{"compound": "KMo₂As₂(001) slab", "space_group": "I4/mmm, #139", "system": "another cut of the same face", "method": "r2SCAN+rVV10", "surface energy [J/m²]": 0.94}
{"compound": "LiCu2P2", "space_group": "I4/mmm", "system": "(101) surface, another cut", "method": "r2SCAN+rVV10", "surface energy [J/m²]": 0.92}
{"compound": "B1 CeN(100) slab", "method": "DFT (PBE)", "surface energy [J/m²]": 0.94}
{"compound": "PbCuOBr(102̄) slab", "space_group": "P2₁/m, #11", "method": "rev-vdW-DF2", "remark": "perhaps lowered by a distortion", "surface energy [J/m²]": 0.21}